Simulation summary

At the PBEsol level, Ni2PdCoTe6 [R3] shows a cell parameter a of 6.785 Å and a cell length c of 15.80 Å.
At the r2SCAN level, Ga substituting for Zn (site 2 of 2) in Sr2AuZn3 [Fmmm] (1 in 18) shows a density of states within about 0.4 eV of the Fermi energy of 0.580 states/eV per atom.
At the r2SCAN level, VTi3N4 [Pm-3m] shows a heat of formation of -1.80 eV atom⁻¹.
At the r2SCAN level, a (010)-oriented surface of WTi4 [P21/m] (thickness t = 6.9 Å) shows a work function φ of 4.47 eV.
At the MACE-MPA-0 (machine-learned potential) level, InCsBr3 [R-3] shows a heat of formation of -1.39 eV atom⁻¹.
According to vdW-DF3-opt1, a (110)-oriented surface of AlCuPt [F-43m] (thickness t = 6.1 Å) has a density of states within about 0.2 eV of the Fermi energy of 0.313 states/eV per atom.
According to PBEsol, substitutional Al on the Sn site (Al_Sn) (site 2 of 3) in Sn3Ge2 [F222] (site fraction 1/18) has a density of states within about 0.4 eV of the Fermi energy of 0.131 states/eV per atom.
When Bi (R-3m) is measured, the work function is 4.22 eV (relatively uncertain, photoemission). According to GAM, a (10-10)-oriented surface of Bi [P63/mmc] (thickness t = 9.3 Å) has a work function φ of 3.86 eV.